DFT results

Formula & Space group & Functional & Remark & Result \\
\hline
LuCoC & P42/mmc & r²SCAN & - & density of states within about 0.4 eV of the Fermi energy 0.455 states/eV per atom; spin polarization ratio near the Fermi energy -19.57 %; highest zone-center phonon frequency of the computed cell 881.7 1/cm; largest local magnetic moment (spin contribution) 1.169 μB \\
tetragonal Zr2CuAs3 & P-4m2, tetragonal & BEEF-vdW & - & density of states within about 0.4 eV of the Fermi energy 0.450 states/eV per atom \\
Ni3PdCd8 & Pm-3m & SCAN & doubtful & density of states within about 0.4 eV of the Fermi energy 0.432 states/eV per atom \\
tetragonal MgCdSc8Zr2 & I4/mmm, tetragonal & HSE & - & density of states within about 0.4 eV of the Fermi energy 1.035 states/eV per atom; highest zone-center phonon frequency of the computed cell 265.1 1/cm; ΔH_mix relative to MgSc4Zr (P4/mmm) and CdSc4Zr (P4/mmm) -5.778 meV per atom \\